Simulation summary

HSE06 run on CaLa5(110) [P4/mmm, tetragonal], t_film = 5.1 Å (remark: doubtful: it includes the strain energy of another functional's geometry) finished: surface energy = 0.65 J/m2
HSE06 run on cherepanovite (RhAs), (100) face, t_film = 14.1 Å (remark: doubtful: it includes the strain energy of another functional's geometry) finished: surface energy = 1.59 J/m2